DFT results

Si(001)/Si$_2$N$_2$O system, Si dangling bond (backed by three Si, a centre of the Pb family) with added OH near the interface, depth in Si = 0.9 Å, relative to interface 1 by HSE06 hybrid DFT (remark: one site in one model; the site was built around H, so may be tight; a lower structure may be missing; its depth differs with its charge; not checked against measurements) → passivation energy with atoms taken from or released to O$_2$ and H$_2$ molecules, E$_F$ at mid-gap of Si (negative exothermic) -3.74 eV, H$_2$O passivation energy E$_{pass}$ with 1/2 H$_2$ evolved (E$_F$ = E$_v$ + E$_g$/2 of Si, exothermic if negative) -1.12 eV